First-principles data

amorphous Ta2O5 with 4.7 OH/nm², reaction Si(nPr)(OMe)3 → Si(nPr)(OMe)2* + OMe* (Si(nPr)(OMe)3 = trimethoxy(propyl)silane), 1.27 nm² supercell, gas pressure 10 Pa
functional: transition-state theory on HSE06-D3(BJ)//r²SCAN+rVV10
remark: r2SCAN+rVV10 missed its lab check on sticking probabilities; one patch of a glass that a learned potential made; the product can fall back, so it assumes a further step that takes 1 s; the slab has a lower form
log10(r_net / s⁻¹) per site at 150 °C, competing reactions neglected: -0.8
log10(r_net / s⁻¹) per site at 250 °C, competing reactions neglected: -2.5
log10(r_net / s⁻¹) per site at 350 °C, competing reactions neglected: -4.8
log10(r_net / s⁻¹) per site at 450 °C, competing reactions neglected: -6.4

amorphous Al2O3 with 7.2 OH/nm², reaction O-H* + GaMe3 → O-GaMe2* + CH4 (GaMe3 = trimethylgallium) at a full inhibitor layer of aniline (bound by aniline + OH* → C6H6N* + H2O; 4.5 per nm²), less one molecule per cell,, 1.11 nm² supercell, gas pressure 10 Pa
functional: transition-state theory on optB88-vdW//r²SCAN+rVV10
remark: not checked against measurements; a higher saddle may lie on the way; one patch of a glass that a learned potential made; the slab has a lower form; with estimated vibrations
log10(r_net / s⁻¹) per site at 150 °C, competing reactions neglected: -7.3
log10(r_net / s⁻¹) per site at 250 °C, competing reactions neglected: -6.5
log10(r_net / s⁻¹) per site at 350 °C, competing reactions neglected: -6.0

clean (110) surface of tungsten, reaction Hf(NEtMe)4 → Hf(NEtMe)3* + NEtMe* (Hf(NEtMe)4 = tetrakis(ethylmethylamido)hafnium) at a full inhibitor layer of bis(dimethylamino)dimethylsilane (bound by SiMe2(NMe2)2 → SiC4H12N* + C2H6N*; 1.3 per nm²), 1.48 nm² supercell, gas pressure 10 Pa
functional: transition-state theory on r²SCAN+rVV10
remark: not checked against measurements; an unconfirmed saddle; the inhibitors move aside, over an unknown barrier; the product can fall back, so it assumes a further step that takes 1 s; the top may be a constrained point on the way into the layer; with estimated vibrations
log10(r_net / s⁻¹) per site at 150 °C, competing reactions neglected: -32.6
log10(r_net / s⁻¹) per site at 250 °C, competing reactions neglected: -30.3
log10(r_net / s⁻¹) per site at 350 °C, competing reactions neglected: -28.7

amorphous MoO3 surface bearing 4.1 OH groups per square nanometer, a model of the native oxide on Mo metal, reaction O-H* + HfCl4 → O-HfCl3* + HCl at a full inhibitor layer of butylphosphonic acid (bound by BuPO3H2 + OH* → PC4H10O3* + H2O; 3.4 per nm²), less one molecule per cell,, 1.46 nm² supercell, gas pressure 10 Pa
functional: transition-state theory on optB88-vdW//r²SCAN+rVV10
remark: not checked against measurements; a structure isn't fully relaxed; from a constrained structure, not a true saddle; one patch of a glass that a learned potential made; the reference layer relaxed to a lower form; with estimated vibrations
log10(r_net / s⁻¹) per site at 150 °C, competing reactions neglected: 4.2
log10(r_net / s⁻¹) per site at 250 °C, competing reactions neglected: 4.1
log10(r_net / s⁻¹) per site at 350 °C, competing reactions neglected: 4.1